## gas-phase reaction Sn(OiPr)2 → Sn(OiPr) + OiPr
a collision-limit estimate on PBE0-D3(BJ) results
remark: not checked against measurements
log10 of an upper bound on the high-pressure rate constant in s⁻¹ at 200 °C: -17.2
log10 of an upper bound on the high-pressure rate constant in s⁻¹ at 300 °C: -10.8
log10 of an upper bound on the high-pressure rate constant in s⁻¹ at 400 °C: -6.2

## gas-phase reaction GaH3(NH3) → GaH3 + NH3
a collision-limit estimate on CCSD(T)//PBE0-D3(BJ) results
remark: not checked against measurements
log10 of an upper bound on the high-pressure rate constant in s⁻¹ at 200 °C: 7.3
log10 of an upper bound on the high-pressure rate constant in s⁻¹ at 300 °C: 8.9
log10 of an upper bound on the high-pressure rate constant in s⁻¹ at 400 °C: 10.0

## the gas-phase reaction SBr2 → SBr + Br
a collision-limit estimate on ωB97M(2)//PBE0-D3(BJ) results
remark: not checked against measurements
log10 of an upper bound on the high-pressure rate constant in s⁻¹ at 200 °C: -6.4
log10 of an upper bound on the high-pressure rate constant in s⁻¹ at 300 °C: -2.5
log10 of an upper bound on the high-pressure rate constant in s⁻¹ at 400 °C: 0.2

## gas-phase reaction W(CO)4 → W(CO)3 + CO
a collision-limit estimate on ωB97M-V//PBE0-D3(BJ) results
remark: not checked against measurements
log10 of an upper bound on the high-pressure rate constant in s⁻¹ at 200 °C: -1.7
log10 of an upper bound on the high-pressure rate constant in s⁻¹ at 300 °C: 1.7
log10 of an upper bound on the high-pressure rate constant in s⁻¹ at 400 °C: 4.1

## gas-phase reaction ZnMe(O2CH) → ZnMe + O2CH
a collision-limit estimate on ωB97M(2)//PBE0-D3(BJ) results
remark: not checked against measurements
log10 of an upper bound on the high-pressure rate constant in s⁻¹ at 200 °C: -31.9
log10 of an upper bound on the high-pressure rate constant in s⁻¹ at 300 °C: -23.1
log10 of an upper bound on the high-pressure rate constant in s⁻¹ at 400 °C: -17.0

## gas-phase reaction CoCp(C2H4)2 → Co(C2H4)2 + Cp
a collision-limit estimate on r2SCAN-D4//PBE0-D3(BJ) results
remark: not checked against measurements
log10 of an upper bound on the high-pressure rate constant in s⁻¹ at 200 °C: -11.7
log10 of an upper bound on the high-pressure rate constant in s⁻¹ at 300 °C: -6.1
log10 of an upper bound on the high-pressure rate constant in s⁻¹ at 400 °C: -2.1

## gas-phase reaction Zr(NMe2)(OiPr)3 → Zr(NMe2)(OiPr)2 + OiPr
a collision-limit estimate on ωB97M(2)//PBE0-D3(BJ) results
remark: not checked against measurements
log10 of an upper bound on the high-pressure rate constant in s⁻¹ at 200 °C: -33.0
log10 of an upper bound on the high-pressure rate constant in s⁻¹ at 300 °C: -23.6
log10 of an upper bound on the high-pressure rate constant in s⁻¹ at 400 °C: -17.1

## gas-phase reaction MnCp(CO)2(PF3) → MnCp(CO)2 + PF3
a collision-limit estimate on r2SCAN-D4//PBE0-D3(BJ) results
remark: not checked against measurements; a ground state's spin is unsure
log10 of an upper bound on the high-pressure rate constant in s⁻¹ at 200 °C: -3.8
log10 of an upper bound on the high-pressure rate constant in s⁻¹ at 300 °C: 0.5
log10 of an upper bound on the high-pressure rate constant in s⁻¹ at 400 °C: 3.4